First-principles data

HSE06 on r²SCAN geometries run on low-density amorphous InGaZnO4 (4.75 g/cm³), O atom (bonded to 2 In and 2 Zn; 2.80 Å from the defect) at an O vacancy holding two H (charge 0; as two H on metals; the missing O was bonded to 2 In, 1 Ga and 1 Zn; nearest metals In at 2.0 Å, Ga at 2.3 Å, In at 2.5 Å, Zn at 2.5 Å and Zn at 3.4 Å) (remark: such values missed their lab check; a learned potential made the glass; the sign means little, as η is near 1) finished: ¹⁷O quadrupole coupling C_Q (eQV_zz/h) = -2.23 MHz